DFT results

Compound; Space group; Case; Theory; Remark; Result
molybdenum disilicide (MoSi2); I4/mmm; Mo_Si-V_Si pair; RPBE; "not checked against measurements; uses lower magnetic states in which it wasn't relaxed; may not be converged with the cell's size"; Eb for Si vacancy and Mo on Si's site (positive = bound) 1.82 eV
Te on Se's site beside a vacancy of Se in the same plane in free-standing monolayer 2H-WSe2; -; -; HSE06 hybrid DFT; not checked against measurements; Eb for neutral pair from neutral constituents (positive = bound) 0.04 eV
O_Se + O_Se (top–bottom nearest neighbors) in MoSe2 (2H, free-standing monolayer); -; -; rev-vdW-DF2; not checked against measurements; Eb for neutral pair from neutral constituents (positive = bound) 0.16 eV
C on S's site beside C on S's site across the layer in free-standing monolayer 2H-MoS2; -; -; HSE06 hybrid DFT; not checked against measurements; Eb for neutral pair from neutral constituents (positive = bound) 0.47 eV
Mg_B–V_N complex in free-standing monolayer h-BN; -; -; HSE06 hybrid DFT; "depends on the cell's size; not checked against measurements"; Eb for neutral pair from neutral constituents (positive = bound) 5.98 eV